HgCsSbTe3 in P21/m / r²SCAN / bulk elastic modulus: 13 GPa
Ga2SbSe2 in R-3m / HSE / calculated minimum vertical gap between the valence and conduction bands: 0.31 eV
barium ruthenium oxide (Ba2RuO5) in I4mm / r²SCAN / volume: 17.4 A^3/atom
lithium rhodium hydride (Li2Rh2H3) in Cmmm / r²SCAN / net spin moment: 0.00 μB/atom